Calculated properties

Calculations on substitutional In on the Ge site in ordered Ge0.125Si0.875 (P-43m) with DD-RSH-CAM yield a (0/−) level relative to the valence band maximum of 0.05 eV and a (0/−) level's depth below the conduction band minimum of 0.89 eV.